Simulation summary

D513 Cu2Al3(11-20) under a thin melt-quenched SiO2 layer, areal atomic density of layer 38 nm⁻², 2 samples averaged, 142 Å² periodic surface cell by r2SCAN (remark: not checked against measurements; a learned potential made the layer; a wider cell would probably scatter more) → k∥-conserving fraction of electron reflection 0.49, interband share of electron reflection 0.28
m-HfO2, carbon incorporated on the oxygen sublattice (CO), charge -2, on the O site with 4 Hf at 2.14 to 2.25 Å, atom: Hf with 6 O at 2.08 to 2.31 Å and 1 C at 2.10 Å, 2.1 Å from the defect by r2SCAN ΔSCF (remark: such values missed their lab check, which had only other elements; the frozen core may make Hf's shifts 10 to 20% too large) → ΔEB(Hf 4f) relative to the perfect crystal -1.48 eV, initial-state contribution to the Hf 4f core-level shift relative to the perfect crystal -1.14 eV, core-hole screening component of the hafnium 4f XPS chemical shift vs. the defect-free crystal -0.34 eV
gaseous FeMe2, name: dimethyliron by B2GP-PLYP-D3(BJ)//ωB97X-D3(BJ) (remark: not checked against measurements) → ionization energy without geometry relaxation 8.80 eV
Ta at the Σ5 (210)[001] symmetric tilt grain boundary in fcc Ir, substituting for Ir, 3.03 solute atoms per nm² by LAK + Landauer transport (remark: the same calculation in r2SCAN missed its lab check on pure metals' clean boundaries; may not be converged) → impurity-induced excess boundary resistance (resistance × area) 0.227 fΩ m², specific resistance 0.712 fΩ m², mean electron reflection probability 59.0 %, Landauer conductance per unit area 0.8281 ×10¹⁵ S/m²
reaction Rh(EtCp)(CO)2* → Rh(CO)2* + (EtCp)* on Rh(111) by harmonic transition-state theory on optB88-vdW//rev-vdW-DF2 (remark: the same calculation in rev-vdW-DF2 missed its lab check on barriers; it probably has a faster way to split; DFT didn't follow the whole path) → lg(k_fwd/s⁻¹) at 200 °C 10.0, lg(k_fwd/s⁻¹) at 300 °C 10.5, lg(k_fwd/s⁻¹) at 400 °C 10.8, log10 of the reverse rate constant in s⁻¹ at 300 °C, per site at unit coverages 5.7, reactive sticking coefficient at 300 °C (log10) 0.0
2H-AlN, complex formed by a hydrogen interstitial and interstitial nitrogen (H_i–N_i), charge +1, spin 1/2, about C1 symmetry, nucleus: Al with 4 N at 1.84 to 1.93 Å, 2.73 Å from the atom with the most spin by HSE06 (remark: the isotropic part lacks core polarization) → ²⁷Al isotropic hyperfine coupling constant 34.4 MHz, ²⁷Al anisotropic hyperfine constant b (A∥ = a + 2b) 5.83 MHz
*AlHCl → *AlH + *Cl on the Al/Rh-terminated RhAl(110) facet by harmonic transition-state theory on rev-vdW-DF2 (remark: this method missed its lab check on barriers) → log10 of the reverse rate constant in s⁻¹ at 300 °C, per site at unit coverages 11.5
adsorbed Ru(CO)2 on the Ru/Si-terminated (110) surface of CsCl-type RuSi by optB88-vdW//rev-vdW-DF2 (remark: the same calculation in rev-vdW-DF2 missed its lab check) → formation energy ΔEf with respect to solid ruthenium and gaseous CH4, H2O and H2 2.93 eV